First-principles data

compound; symmetry; system; method; result
MoFeNi2P2; Amm2; +1% biaxial strain in the (001) plane; DFT-PBEsol; "maximum first-shell bond length around iron 2.730 Å; strain along the (001) plane normal -0.940 %"
FeTeSe; Pmn21; +1.5% uniaxial strain along [010]; DFT-PBEsol; "maximum first-shell bond length around iron 2.485 Å; average Poisson strain -0.352 %"
NiFe; Fmmm; -1% uniaxial strain along [100]; DFT-PBEsol; "maximum first-shell bond length around iron 2.645 Å; average Poisson strain 0.312 %"
berthierite (FeSb2S4); Pnma; at 4 GPa; DFT (r2SCAN); "maximum first-shell bond length around iron 2.360 Å; change in cell volume -7.158 %"
FeCoB2; Pmc21; -; DFT-PBEsol; maximum first-shell bond length around iron 2.117 Å